Relaxed structures from a DFT study of C on Ga's site at the Ga core of the perfect 60° dislocation in GaAs (F-43m)

They can include metastable forms and reference structures, such as a clean host or a free molecule. Learned potentials proposed many of the starting structures, and made any amorphous part.

The defect in the dipole's cell (As288CGa287, charge -1), relaxed in r2SCAN:
576
Lattice="18.9511 -19.7375 -0.8986 22.6495 19.7375 0.508 0 0 16.0337" pbc="T T T"
As 24.894 -0.416 -0.187
Ga 27.165 0.47 -0.166
As 23.02 -3.7 0.013
Ga 18.335 -2.881 -0.002
Ga 25.328 -2.858 0.026
Ga 23.181 -6.163 0.14
As 16.098 -3.758 0.085
As 20.652 -16.856 0.2
Ga 23.03 -16.024 0.2
As 23.192 -13.556 0.232
Ga 25.555 -12.76 0.249
As 25.608 -10.269 0.229
Ga 20.926 -9.448 0.22
As 20.874 -6.988 0.161
As 27.957 -6.909 0.207
Ga 16.262 -6.2 0.221
As 30.322 -3.426 0.208
Ga 16.145 -16.027 0.259
As 16.276 -13.578 0.321
Ga 18.58 -12.737 0.263
As 18.622 -10.283 0.263
Ga 27.954 -9.427 0.27
Ga 30.301 -5.976 0.272
Ga 14.059 -9.496 0.384
As 14.007 -7.071 0.388
Ga 11.643 -3.022 0.413
As 11.137 -0.647 0.384
As 11.777 -10.315 0.513
Ga 9.472 -6.376 0.618
Ga 32.83 -2.664 0.559
As 40.45 -0.437 0.635
As 7.161 -7.06 0.723
As 9.47 -3.992 0.741
Ga 35.926 0.473 0.717
As 36.49 2.877 0.819
Ga 5.169 -2.859 0.872
As 33.477 -0.14 0.965
Ga 1.212 0.445 1.03
Ga 32.09 3.871 1.019
Ga 34.429 7.012 0.962
As 5.707 -0.441 1.066
Ga 8.135 0.329 1.063
As 8.823 2.744 1.135
As 32.134 6.277 1.095
Ga 29.813 10.267 1.166
As 29.944 2.875 1.328
Ga 11.358 3.455 1.266
As 11.315 6.008 1.25
Ga 13.651 6.932 1.328
Ga 27.555 7.083 1.256
As 13.655 9.455 1.275
As 27.515 9.502 1.262
Ga 16 10.282 1.343
As 16.064 12.77 1.342
Ga 25.329 13.591 1.34
As 18.404 6.16 1.412
As 25.315 6.174 1.366
Ga 20.713 6.985 1.412
As 20.667 9.448 1.377
Ga 22.973 10.282 1.355
As 23.025 12.74 1.377
Ga 18.426 13.562 1.388
As 18.628 16.024 1.438
As 25.5 16.044 1.414
As 14.447 -0.543 1.548
As 16.254 2.838 1.467
As 23.222 2.86 1.522
Ga 18.559 3.691 1.5
Ga 25.474 3.72 1.455
Ga 21.003 16.865 1.454
Ga 16.677 0.388 1.671
Ga 23.627 0.415 1.742
As 21.365 -0.44 1.751
As 28.566 -0.291 1.841
As 19.516 -3.72 2.024
Ga 21.793 -2.882 1.986
As 26.6 -3.646 2.067
Ga 14.931 -2.931 2.071
Ga 28.925 -2.719 2.127
As 17.218 -16.879 2.249
Ga 19.548 -16.02 2.215
Ga 22.042 -12.731 2.237
As 22.093 -10.266 2.226
Ga 24.422 -9.446 2.223
As 17.412 -7.026 2.225
As 24.388 -6.972 2.16
Ga 19.691 -6.176 2.157
Ga 26.713 -6.12 2.186
As 19.713 -13.562 2.258
Ga 15.148 -12.773 2.34
As 29.118 -10.31 2.293
Ga 17.467 -9.476 2.272
As 31.473 -6.875 2.307
As 15.181 -10.328 2.371
Ga 12.868 -6.27 2.409
Ga 33.852 -6.117 2.438
As 12.749 -3.856 2.396
Ga 10.634 -9.53 2.536
As 34.033 -3.637 2.482
Ga 36.472 -2.857 2.549
As 10.612 -7.13 2.594
As 37.053 -0.437 2.646
Ga 39.405 0.422 2.653
C 32.73 0.768 2.669
Ga 6.074 -6.214 2.752
Ga 8.46 -3.098 2.788
Ga 30.65 0.81 2.839
As 6.157 -3.781 2.851
As 33.148 2.786 2.917
Ga 35.436 3.689 2.85
As 35.498 6.135 2.938
As 2.27 -0.411 3.039
As 9.048 -0.73 3.091
Ga 4.649 0.436 3.071
As 5.207 2.864 3.103
Ga 7.655 3.622 3.135
Ga 30.978 7.096 3.09
As 30.965 9.501 3.146
Ga 28.791 3.927 3.208
As 7.761 6.116 3.16
As 28.693 6.33 3.241
Ga 10.14 6.898 3.233
As 12.669 2.708 3.31
Ga 12.486 10.333 3.258
Ga 26.391 10.307 3.286
As 26.422 12.744 3.328
Ga 13.147 0.235 3.43
As 26.632 2.883 3.444
Ga 14.991 3.641 3.427
As 14.878 6.129 3.357
As 21.884 6.16 3.421
Ga 17.207 6.976 3.402
Ga 24.167 7.002 3.37
As 17.176 9.456 3.361
As 24.111 9.454 3.352
Ga 19.509 10.269 3.382
As 19.571 12.735 3.393
Ga 21.901 13.567 3.392
Ga 24.431 16.893 3.435
As 19.769 2.861 3.53
Ga 22.049 3.701 3.507
As 22.097 16.026 3.453
As 17.903 -0.444 3.723
Ga 20.166 0.412 3.718
Ga 27.104 0.429 3.693
As 24.841 -0.424 3.766
As 23.011 -3.706 4.021
Ga 18.335 -2.88 4.006
Ga 25.315 -2.859 4.023
Ga 23.177 -6.167 4.147
As 16.099 -3.757 4.092
As 20.65 -16.859 4.214
Ga 23.029 -16.025 4.212
As 23.191 -13.557 4.241
As 25.608 -10.268 4.237
Ga 20.923 -9.451 4.227
As 20.87 -6.992 4.169
As 27.958 -6.905 4.212
Ga 16.263 -6.2 4.228
As 30.329 -3.407 4.175
Ga 16.132 -16.03 4.264
As 16.273 -13.581 4.329
Ga 25.555 -12.759 4.258
Ga 18.576 -12.739 4.267
As 18.619 -10.285 4.271
Ga 27.954 -9.423 4.277
Ga 30.299 -5.957 4.277
Ga 14.06 -9.495 4.388
As 14.008 -7.07 4.393
Ga 11.644 -3.022 4.421
Ga 32.852 -2.62 4.384
As 11.137 -0.646 4.392
As 33.489 -0.137 4.359
As 11.778 -10.31 4.512
Ga 9.473 -6.375 4.626
Ga 35.923 0.462 4.591
As 7.162 -7.058 4.732
As 9.47 -3.991 4.75
As 40.435 -0.435 4.668
As 36.481 2.866 4.84
Ga 5.169 -2.86 4.882
Ga 32.097 3.863 4.991
As 32.135 6.279 5.031
Ga 34.427 7.017 4.958
As 5.708 -0.442 5.079
Ga 8.136 0.33 5.074
Ga 1.203 0.442 5.055
As 8.824 2.744 5.145
Ga 29.813 10.269 5.172
Ga 30.274 0.844 5.324
As 29.813 3.216 5.263
Ga 11.36 3.456 5.275
As 11.316 6.009 5.259
Ga 13.653 6.933 5.337
Ga 27.555 7.081 5.27
As 13.656 9.457 5.284
As 27.516 9.501 5.277
Ga 25.33 13.591 5.35
Ga 25.467 3.727 5.42
As 18.405 6.16 5.422
As 25.313 6.179 5.372
Ga 20.715 6.984 5.42
As 20.668 9.448 5.388
Ga 16 10.288 5.358
Ga 22.975 10.281 5.364
As 23.026 12.739 5.388
As 16.06 12.78 5.354
Ga 18.424 13.567 5.399
As 25.501 16.043 5.426
As 16.256 2.838 5.476
As 23.221 2.862 5.527
Ga 18.56 3.691 5.508
As 18.62 16.029 5.459
Ga 20.996 16.866 5.468
As 14.448 -0.543 5.556
Ga 16.678 0.388 5.679
Ga 23.646 0.42 5.74
As 21.379 -0.434 5.761
As 28.249 -0.333 5.799
As 19.519 -3.714 6.033
Ga 21.795 -2.877 5.995
As 26.604 -3.648 6.067
Ga 14.932 -2.931 6.079
Ga 28.938 -2.711 6.106
Ga 19.533 -16.023 6.223
Ga 22.036 -12.733 6.245
As 22.09 -10.268 6.233
Ga 24.42 -9.448 6.23
As 17.418 -7.015 6.233
As 24.386 -6.974 6.167
Ga 19.696 -6.169 6.165
Ga 26.711 -6.121 6.191
As 17.197 -16.885 6.257
As 19.705 -13.564 6.264
Ga 15.169 -12.738 6.348
As 29.119 -10.305 6.3
Ga 17.477 -9.462 6.281
As 31.472 -6.861 6.308
As 15.194 -10.302 6.378
Ga 12.868 -6.272 6.415
Ga 33.835 -6.045 6.421
As 12.75 -3.857 6.404
As 33.977 -3.532 6.442
Ga 10.636 -9.535 6.54
As 10.613 -7.134 6.6
Ga 36.426 -2.837 6.552
As 36.91 -0.41 6.638
Ga 32.365 0.726 6.554
Ga 39.313 0.424 6.657
Ga 6.074 -6.214 6.761
Ga 8.46 -3.098 6.797
As 6.158 -3.781 6.861
Ga 35.429 3.771 6.852
As 35.53 6.197 6.94
As 33.151 3.029 6.966
As 9.05 -0.73 7.101
As 2.27 -0.416 7.054
Ga 4.65 0.434 7.084
As 5.207 2.863 7.113
Ga 7.655 3.623 7.144
Ga 30.997 7.069 7.075
As 30.97 9.482 7.141
As 7.761 6.116 7.168
Ga 10.141 6.901 7.241
As 12.672 2.709 7.319
Ga 28.726 3.951 7.274
As 28.695 6.35 7.278
Ga 12.488 10.342 7.263
Ga 26.391 10.309 7.298
As 26.423 12.745 7.34
Ga 13.149 0.236 7.44
Ga 14.993 3.642 7.437
As 14.88 6.13 7.366
As 21.884 6.162 7.432
Ga 17.208 6.978 7.412
Ga 24.166 7.001 7.381
As 17.177 9.459 7.371
As 24.112 9.454 7.363
Ga 19.51 10.271 7.392
As 19.568 12.738 7.404
Ga 21.9 13.566 7.402
Ga 24.43 16.888 7.447
As 19.771 2.864 7.54
As 26.58 2.924 7.465
Ga 22.05 3.703 7.515
As 22.094 16.025 7.465
As 17.906 -0.442 7.731
Ga 20.169 0.414 7.725
Ga 27.061 0.512 7.732
As 24.833 -0.419 7.802
As 23.018 -3.702 8.029
Ga 18.337 -2.878 8.016
Ga 25.324 -2.856 8.026
As 16.101 -3.753 8.102
As 20.641 -16.86 8.22
Ga 23.023 -16.025 8.219
As 23.187 -13.558 8.248
As 25.606 -10.27 8.245
Ga 20.924 -9.45 8.235
As 20.873 -6.989 8.177
As 27.955 -6.911 8.219
Ga 16.266 -6.194 8.237
Ga 23.18 -6.165 8.155
As 30.325 -3.416 8.187
Ga 16.107 -16.04 8.27
As 16.269 -13.585 8.336
Ga 25.552 -12.761 8.266
Ga 18.573 -12.742 8.276
As 18.62 -10.285 8.279
Ga 27.952 -9.427 8.285
Ga 30.293 -5.964 8.281
Ga 14.065 -9.484 8.398
As 14.011 -7.061 8.403
Ga 11.646 -3.022 8.429
As 11.139 -0.647 8.401
As 11.783 -10.296 8.523
Ga 32.851 -2.688 8.479
Ga 9.476 -6.377 8.633
As 33.403 -0.261 8.596
As 7.166 -7.065 8.736
As 40.394 -0.428 8.659
Ga 35.832 0.449 8.657
As 9.472 -3.993 8.757
As 36.445 2.863 8.834
Ga 5.169 -2.864 8.893
Ga 32.136 3.952 8.999
Ga 34.438 7.034 8.968
As 5.708 -0.446 9.089
Ga 8.136 0.328 9.084
Ga 1.176 0.444 9.053
As 32.13 6.343 9.07
As 8.824 2.744 9.154
As 29.891 3.139 9.223
Ga 29.82 10.26 9.173
Ga 11.361 3.457 9.284
As 11.317 6.011 9.267
Ga 13.653 6.937 9.344
Ga 27.553 7.099 9.298
As 13.655 9.463 9.289
As 27.517 9.513 9.296
As 16.044 12.813 9.343
As 18.407 6.163 9.433
As 25.312 6.189 9.39
Ga 20.717 6.985 9.432
As 20.669 9.449 9.399
Ga 15.993 10.312 9.354
Ga 22.977 10.279 9.377
As 23.025 12.738 9.399
Ga 18.413 13.579 9.403
Ga 25.331 13.585 9.364
As 25.5 16.038 9.438
As 16.26 2.84 9.486
As 23.208 2.862 9.546
Ga 18.564 3.693 9.521
Ga 25.443 3.741 9.461
As 18.601 16.043 9.454
Ga 20.978 16.871 9.471
As 14.452 -0.54 9.566
Ga 16.684 0.39 9.69
As 21.367 -0.437 9.777
As 28.264 -0.354 9.8
Ga 23.626 0.421 9.762
As 19.521 -3.714 10.042
Ga 21.799 -2.878 10.004
As 26.604 -3.649 10.079
Ga 14.934 -2.928 10.088
Ga 28.951 -2.758 10.131
Ga 30.248 0.915 10.07
Ga 19.527 -16.023 10.23
As 22.091 -10.266 10.242
Ga 24.422 -9.448 10.239
As 17.42 -7.013 10.242
As 24.388 -6.972 10.176
Ga 19.698 -6.168 10.174
Ga 26.715 -6.126 10.2
As 17.189 -16.883 10.262
As 19.705 -13.564 10.273
Ga 22.036 -12.732 10.253
As 29.117 -10.309 10.308
Ga 17.481 -9.459 10.289
As 31.47 -6.869 10.317
Ga 15.176 -12.732 10.356
As 15.197 -10.297 10.387
Ga 12.87 -6.268 10.425
As 12.751 -3.854 10.413
Ga 33.843 -6.085 10.458
As 33.995 -3.598 10.498
Ga 10.639 -9.529 10.552
As 10.614 -7.129 10.611
Ga 36.43 -2.845 10.569
As 36.916 -0.413 10.663
Ga 39.312 0.424 10.673
Ga 6.08 -6.226 10.771
Ga 8.462 -3.102 10.805
Ga 32.547 0.727 10.767
As 6.162 -3.79 10.868
Ga 35.458 3.784 10.865
As 33.171 3.077 10.978
As 35.536 6.207 10.952
As 9.051 -0.733 11.108
As 2.253 -0.411 11.053
Ga 4.639 0.435 11.086
As 5.203 2.863 11.118
Ga 30.996 7.104 11.106
Ga 7.653 3.622 11.151
As 7.759 6.115 11.176
Ga 10.139 6.899 11.249
As 30.967 9.506 11.162
As 12.671 2.709 11.327
Ga 28.77 3.91 11.255
As 28.714 6.317 11.277
Ga 12.485 10.338 11.272
Ga 26.398 10.301 11.323
Ga 13.149 0.236 11.447
Ga 14.992 3.644 11.444
As 14.878 6.133 11.373
As 21.887 6.161 11.446
Ga 17.203 6.99 11.417
Ga 24.17 7.002 11.402
As 17.168 9.476 11.374
As 24.115 9.453 11.377
Ga 19.504 10.279 11.397
As 19.56 12.746 11.407
As 26.426 12.738 11.354
Ga 21.893 13.571 11.408
As 26.605 2.916 11.472
Ga 22.054 3.702 11.54
As 22.083 16.031 11.467
Ga 24.421 16.893 11.451
As 19.774 2.863 11.555
As 17.909 -0.441 11.745
Ga 20.174 0.414 11.746
As 24.833 -0.428 11.814
Ga 27.057 0.499 11.766
As 23.019 -3.703 12.04
Ga 18.338 -2.877 12.025
Ga 25.329 -2.864 12.045
As 16.102 -3.752 12.11
As 20.641 -16.859 12.224
Ga 23.023 -16.025 12.225
Ga 20.926 -9.449 12.245
As 20.874 -6.989 12.186
As 27.957 -6.912 12.23
Ga 16.266 -6.194 12.246
Ga 23.181 -6.165 12.165
As 30.335 -3.425 12.212
Ga 16.118 -16.036 12.283
As 16.273 -13.582 12.345
As 23.188 -13.557 12.257
Ga 25.553 -12.761 12.274
Ga 18.576 -12.74 12.286
As 18.622 -10.284 12.288
As 25.606 -10.27 12.254
Ga 27.953 -9.429 12.294
Ga 30.299 -5.975 12.293
Ga 14.066 -9.484 12.407
As 14.011 -7.061 12.412
Ga 11.645 -3.024 12.439
As 11.14 -0.648 12.408
As 11.784 -10.296 12.534
Ga 32.868 -2.709 12.513
Ga 9.475 -6.38 12.645
As 40.395 -0.427 12.673
Ga 35.883 0.448 12.703
As 7.165 -7.071 12.754
As 9.471 -3.995 12.767
As 33.472 -0.29 12.787
Ga 5.17 -2.862 12.894
As 36.457 2.868 12.852
Ga 32.136 3.956 13.018
Ga 34.439 7.035 12.98
As 5.709 -0.444 13.088
Ga 8.136 0.328 13.087
Ga 1.178 0.445 13.063
As 32.13 6.346 13.088
As 8.824 2.744 13.16
As 29.904 3.114 13.248
Ga 29.82 10.254 13.201
Ga 11.36 3.456 13.291
As 11.316 6.01 13.275
Ga 27.58 7.042 13.32
As 13.655 9.46 13.298
As 27.528 9.472 13.309
As 18.402 6.163 13.434
As 25.323 6.176 13.404
Ga 13.652 6.936 13.353
Ga 20.711 6.987 13.438
As 20.665 9.451 13.401
Ga 15.994 10.305 13.376
Ga 22.972 10.282 13.382
As 23.024 12.741 13.401
As 16.047 12.803 13.38
Ga 18.414 13.576 13.416
Ga 25.328 13.595 13.366
As 25.499 16.045 13.437
As 16.254 2.839 13.493
Ga 18.557 3.693 13.527
Ga 25.484 3.728 13.494
As 18.602 16.04 13.472
Ga 20.98 16.871 13.483
As 14.446 -0.543 13.573
As 23.237 2.86 13.561
Ga 16.676 0.388 13.697
As 21.391 -0.431 13.794
As 28.286 -0.356 13.825
Ga 23.662 0.421 13.797
Ga 21.8 -2.875 14.015
As 19.523 -3.712 14.05
As 26.609 -3.649 14.095
Ga 14.931 -2.932 14.097
Ga 30.273 0.901 14.145
Ga 19.538 -16.022 14.239
Ga 24.422 -9.447 14.248
As 24.389 -6.972 14.186
Ga 19.699 -6.167 14.183
Ga 26.716 -6.126 14.211
Ga 28.958 -2.759 14.153
As 17.203 -16.883 14.272
As 19.707 -13.562 14.283
Ga 22.038 -12.732 14.262
As 22.092 -10.266 14.252
As 29.118 -10.308 14.318
Ga 17.481 -9.458 14.298
As 17.42 -7.012 14.25
As 31.474 -6.87 14.331
Ga 15.179 -12.729 14.364
As 15.198 -10.296 14.397
Ga 12.867 -6.273 14.435
As 12.749 -3.859 14.423
Ga 33.84 -6.07 14.493
Ga 10.636 -9.539 14.565
As 10.612 -7.137 14.623
As 33.985 -3.559 14.562
Ga 36.436 -2.845 14.59
As 36.933 -0.418 14.708
Ga 39.331 0.424 14.698
Ga 6.074 -6.215 14.777
Ga 8.46 -3.099 14.812
As 6.157 -3.781 14.875
Ga 32.555 0.766 14.9
Ga 35.467 3.792 14.879
As 33.178 3.107 14.997
As 35.54 6.212 14.964
As 9.048 -0.73 15.115
As 2.273 -0.413 15.053
Ga 4.651 0.435 15.089
As 5.207 2.864 15.124
Ga 31.004 7.064 15.144
Ga 7.655 3.622 15.158
As 7.761 6.116 15.184
As 30.97 9.476 15.184
As 12.669 2.708 15.335
As 28.734 6.251 15.311
Ga 10.14 6.899 15.258
Ga 12.488 10.334 15.282
Ga 26.39 10.31 15.31
Ga 28.842 3.821 15.369
As 14.877 6.13 15.381
As 21.882 6.161 15.447
Ga 17.205 6.976 15.425
Ga 24.165 7 15.405
As 17.176 9.456 15.382
As 24.111 9.454 15.378
Ga 19.507 10.271 15.405
As 19.568 12.737 15.413
As 26.422 12.746 15.352
Ga 21.899 13.568 15.414
Ga 13.146 0.235 15.455
As 26.641 2.883 15.504
Ga 14.989 3.641 15.453
Ga 22.051 3.702 15.54
As 22.096 16.026 15.47
Ga 24.431 16.892 15.457
As 19.77 2.863 15.555
As 17.9 -0.445 15.747
Ga 20.161 0.413 15.744
